DFT results

| crystal | symmetry | system | method | remark | result |
|---|---|---|---|---|---|
| monoclinic K2AgAs3Se6 | P2_1/c, #14 | silver-on-arsenic antisite, site 4e at 0.28 0.09 0.66 | r2SCAN+rVV10 with HSE06 band edges | - | spectral width of the emission at room temperature (h⁺ capture, initial q = -2) 0.24 eV |
| indium phosphide | - | interstitial titanium atom | r2SCAN+rVV10 with HSE06 band edges | further charges may be stable | FWHM at room temperature of the luminescence from electron capture by a centre of charge +3 0.24 eV |
| ScI3 | R-3 | V on Sc's site | r2SCAN+rVV10 with HSE06 band edges | - | FWHM at room temperature of the luminescence from electron capture by a centre of charge 0 0.29 eV |
| orthorhombic Sn7GeO16 | Immm, #71 | aluminum replacing germanium | r2SCAN with HSE06 band edges | further charges may be stable | FWHM at room temperature of the luminescence from electron capture by a centre of charge 0 0.65 eV |
| tungstenite (tungsten disulfide) | P6_3/mmc, #194 | germanium replacing sulfur | r2SCAN+rVV10 with HSE06 band edges | - | spectral width of the emission at room temperature (h⁺ capture, initial q = -2) 0.19 eV |
| brannerite-type MgV2O6 | C2/m | Cl on O's site, site 4i at 0.35 0 0.89 | r2SCAN with HSE06 band edges | - | spectral width of the emission at room temperature (h⁺ capture, initial q = 0) 0.51 eV |
| orthorhombic Cs2CdSn3Se8 | P2_12_12_1, #19 | selenium vacancy, site 4a at 0.03 0.87 0.46 | r2SCAN+rVV10 with HSE06 band edges | further charges may be stable | FWHM at room temperature of the luminescence from electron capture by a centre of charge +1 0.48 eV |
| 2H-tungsten diselenide | - | interstitial ruthenium atom | HSE06 | - | FWHM at room temperature of the luminescence from electron capture by a centre of charge +1 0.19 eV |
| monoclinic Ag2Ga2SeS3 | C2, #5 | vanadium replacing gallium | r2SCAN with HSE06 band edges | - | FWHM at room temperature of the luminescence from electron capture by a centre of charge +1 0.26 eV |
| orthorhombic Na3AgO2 | Ibam, #72 | silver vacancy | r2SCAN with HSE06 band edges | further charges may be stable | FWHM at room temperature of the luminescence from electron capture by a centre of charge 0 0.42 eV |
| orthorhombic Cs2RbInP2 | Ibam, #72 | indium-on-rubidium antisite | r2SCAN+rVV10 with HSE06 band edges | - | FWHM at room temperature of the luminescence from electron capture by a centre of charge +1 0.32 eV |
| tetragonal Zr3SiO8 | I-42m, #121 | phosphorus replacing silicon | r2SCAN with HSE06 band edges | further charges may be stable | spectral width of the emission at room temperature (h⁺ capture, initial q = 0) 0.61 eV |
| Y2SiO5 | P21/c | Mg on Y's site, site 4e at 0.03 0.13 0.23 | r2SCAN with HSE06 band edges | further charges may be stable | FWHM at room temperature of the luminescence from electron capture by a centre of charge 0 0.83 eV |
| molybdenum(VI) oxide-II | - | chlorine replacing oxygen, site 2e at 0.23 0.25 0.45 | HSE06 | further charges may be stable | spectral width of the emission at room temperature (h⁺ capture, initial q = 0) 0.59 eV |
| 4H-silicon carbide | P6_3mc, #186 | boron replacing carbon, site 2a at 0 0 0.19 | HSE06 | further charges may be stable | FWHM at room temperature of the luminescence from electron capture by a centre of charge 0 0.46 eV |
| β-aluminum titanate | - | terbium replacing titanium | r2SCAN with HSE06 band edges | further charges may be stable | FWHM at room temperature of the luminescence from electron capture by a centre of charge 0 0.83 eV |